Calculated properties

PBE run on AlBN2 in P3m1, -2.25% uniaxial strain along [1-100] (remark: doubtful) finished: effective mass of electrons = 0.47 m0
mBJ run on B2AsSb in R3m finished: effective mass of electrons = 0.32 m0